First-principles data

| Crystal | Symmetry | System | Theory | Result |
|---|---|---|---|---|
| Ba2GaTaO6 | Fm-3m | - | r²SCAN | lowest optical phonon at the zone centre (negative if imaginary) 131.9 cm⁻¹ |
| Pd5Sn | C2 | on the lattice of Ag5Sn | GGA-PBEsol | density of states within about 0.2 eV of the Fermi level 0.805 states/eV per atom |
| Mg2NiPd | Fm-3m | - | vdW-DF-C09 | volume 14.8 Å³/atom |
| SiGe | P63mc | +1% biaxial strain in the (10-10) plane | GGA-PBEsol | lowest optical phonon at the zone centre (negative if imaginary) 61.81 cm⁻¹ |